Computed values

Formula  Symmetry  System  Theory  Remark  Result
rhombohedral YOF  R-3m  Sb on Y's site, with the pure elements as reservoirs  r2SCAN with HSE06 band edges  not checked against measurements  formation energy with Fermi level in mid gap 7.25 eV; most stable charge with Fermi level in mid gap 0.00 e
Si2ON2  Cmc21  interstitial F, with the pure elements as reservoirs  rev-vdW-DF2 with HSE06 band edges  a lower state may be missing; not checked against measurements  formation energy with Fermi level in mid gap -2.10 eV; most stable charge with Fermi level in mid gap -1 e
wurtzite BeO  P63mc  substitutional N on the O site, chemical potentials referenced to the elemental phases  HSE  not checked against measurements  formation energy with Fermi level in mid gap 4.27 eV; most stable charge with Fermi level in mid gap -1 e; formation energy with Fermi level at valence band top (charge +4) 3.38 eV; formation energy with Fermi level at valence band top (charge +3) 3.59 eV; formation energy with Fermi level at valence band top (charge +2) 4.05 eV; formation energy with Fermi level at valence band top (charge +1) 5.10 eV
ordered Hf0.5Zr0.5O2  P-1  substitutional Gd on the Zr site, ordered alloy, elemental reference states for all atomic chemical potentials  r2SCAN with HSE06 band edges  the guest's 4f shell is frozen; not checked against measurements  formation energy with Fermi level in mid gap 1.28 eV; most stable charge with Fermi level in mid gap -1 e
cubic Y2O3  Ia-3  Cu on Y's site, on the 8a site with 6 O neighbours at a mean 2.28 Å, with the pure elements as reservoirs  r2SCAN with HSE06 band edges  not checked against measurements  formation energy with Fermi level in mid gap 9.07 eV; most stable charge with Fermi level in mid gap -1 e
ZrO2  P42/nmc  Cl on O's site, with the pure elements as reservoirs  HSE  not checked against measurements  formation energy with Fermi level in mid gap 3.68 eV; most stable charge with Fermi level in mid gap 1 e; formation energy with Fermi level at valence band top (charge +1) 0.81 eV; formation energy with Fermi level at valence band top (charge -1) 11.19 eV
CuAu-ordered Ga0.5Al0.5As  -  substitutional Er on the Ga site, ordered alloy, elemental reference states for all atomic chemical potentials  rev-vdW-DF2 with HSE06 band edges  the guest's 4f shell is frozen; not checked against measurements  formation energy with Fermi level in mid gap -0.23 eV; most stable charge with Fermi level in mid gap 0.00 e
ZnO  -  substitutional Hf on the Zn site, chemical potentials referenced to the elemental phases  rev-vdW-DF2 with HSE06 band edges  not checked against measurements  formation energy with Fermi level in mid gap -5.31 eV; most stable charge with Fermi level in mid gap 2 e
cubic CeO2  -  substitutional Al on the Ce site, chemical potentials referenced to the elemental phases  HSE  a hybrid suits this metal reservoir poorly; not checked against measurements  formation energy with Fermi level in mid gap 6.06 eV; most stable charge with Fermi level in mid gap -1 e; formation energy with Fermi level at valence band top (charge +3) 2.11 eV; formation energy with Fermi level at valence band top (charge +2) 3.02 eV; formation energy with Fermi level at valence band top (charge +1) 4.35 eV; formation energy with Fermi level at valence band top (charge -1) 7.88 eV
InAs  -  Pd in an interstitial position, chemical potentials referenced to the elemental phases  r2SCAN+rVV10 with HSE06 band edges  a lower state may be missing; not checked against measurements  formation energy with Fermi level in mid gap 0.83 eV; most stable charge with Fermi level in mid gap 0.00 e
cuprite (Cu2O)  -  substitutional Cr on the Cu site, chemical potentials referenced to the elemental phases  r2SCAN with HSE06 band edges  not checked against measurements  formation energy with Fermi level in mid gap -0.38 eV; most stable charge with Fermi level in mid gap 0.00 e
hexagonal La2O3  -  substitutional Ag on the La site, chemical potentials referenced to the elemental phases  r2SCAN with HSE06 band edges  not checked against measurements  formation energy with Fermi level in mid gap 7.97 eV; most stable charge with Fermi level in mid gap -2 e